Task: estimate the DFT (PBE) result for lithium aluminum disulfide (LiAlS2) [No. 160] (remark: doubtful).
Answer: hole conductivity effective mass (directional harmonic mean) 0.906 m_0

Q: What does LDA+SOC give for Ga5In3Te2Se2S4 [No. 156]?
A: The calculated band gap E_g is 0.00 eV.

Q: What does DFT (PBE) give for indium monophosphide (InP)?
A: The unit cell dimension a is 5.947 angstrom, the mass per unit volume is 4.605 g/cm3, the nearest-neighbor distance averaged over all atoms is 2.575 angstrom and the closest atom–atom distance is 2.575 angstrom.
In the lab, it shows a = 5.869 Å (sphalerite, 298 K) and a density of 4.79 g/cm³ (cubic).

Task: estimate the DFT (PBE) result for a Se_As center (8-fold site) in Cd4RbAs3 [No. 166] (1 of 12 replaced).
Answer: density of states within about 0.4 eV of the Fermi energy 0.102 states/eV per atom

Task: estimate the PBE+U result for MnCdTe2(100) [No. 31] (thickness t = 6.9 Å) (remark: not the ground state).
Answer: maximum local spin moment 4.566 Bohr magnetons

Q: What does r2SCAN meta-GGA give for a neutral V_Mo center (site 1 of 2) in MoSi2C3 [No. 156] (48-atom supercell, elemental reference states)?
A: The formation enthalpy is 2.75 eV.

Task: estimate the RPBE result for a nanosheet of tantalum disulphide (TaS2) [No. 166] (layer count 2).
Answer: calculated band gap E_g 0.00 eV

Q: What does DFT (PBE) give for a neutral S vacancy in LiCrSSe [R3m] (28-atom cell)?
A: The average outward movement of the atoms coordinating the defect site is 0.242 angstrom and the maximum host-atom displacement is 0.328 angstrom.

Q: What does DFT (PBE) give for a neutral Te_Se center (next to 1 Bi and 2 Sb) in a sheet of Bi2Sb2Se3Te3 (20-atom supercell, elemental reference states)?
A: The formation enthalpy is 0.13 eV.

Q: What does PBE+D3(BJ) give for a neutral S_Se center in TiZrS2Se2 [No. 164] (24-site supercell) (remark: doubtful)?
A: The density of states within about 0.4 eV of the Fermi energy is 0.259 states/eV per atom.

Task: estimate the r2SCAN meta-GGA result for C54 titanium disilicide(100) (thickness t = 4.8 Å).
Answer: work function φ 3.90 eV
Measurements on TiSi2 (Fddd) find a work function of 4 eV (approximate mid-value of reported values).

Task: estimate the DFT (PBEsol) result for Mo2W2ScHf [No. 44].
Answer: E_form -0.06 eV atom⁻¹

Task: estimate the HSE06 hybrid DFT result for Si3Ge2Sn(11-20) [No. 156] (H-passivated thin film, t = 6.0 Å).
Answer: calculated band gap E_g 2.12 eV

Task: estimate the DFT (PBE) result for a (110)-oriented surface of orthorhombic tridymite (silicon(IV) oxide) [No. 20] (thickness t = 4.4 Å).
Answer: nearest-neighbor distance averaged over all atoms 1.648 angstrom, film thickness (nucleus to nucleus) 2.289 angstrom and closest atom–atom distance 1.629 angstrom

Task: estimate the PET-OMat-S+D3(BJ) (machine-learned potential) result for a nanosheet of tetragonal LaOBiS2 (layer count 2).
Answer: cleavage energy 0.65 J m⁻²

Task: estimate the DFT (PBEsol) result for TaHfC2(110) [No. 123] (thickness t = 6.8 Å).
Answer: work function φ 3.43 eV